Calculated properties

MnRu2Sn (space group Fm-3m), (110) surface, 6.5 Å film | HSE (remark: not the ground state) | vacuum work function 4.28 eV
SrIn5 (space group F-43m), Cd substituting for In (6-fold site), 1 in 20 | GGA-PBEsol (remark: doubtful) | N(E) within ~0.4 eV of E_F 0.529 states/eV per atom
SrAgCrTe3 (space group P21/m), (010) surface, 8.4 Å film | GGA-PBEsol | net magnetization 0.50 μB per atom
ZrBi3Na3S8 (space group R-3m) | MACE-MPA-0 (machine-learned potential) | elastic stiffness constant C44 17.66 GPa | ω_max(Γ) of the simulation cell 278.0 cm⁻¹ | ν_VRH 0.248 | longitudinal acoustic velocity (polycrystalline average) 3.793 km/s | polycrystalline transverse sound velocity 2.196 km/s | Debye temperature Θ_D from the average sound velocity 246.8 K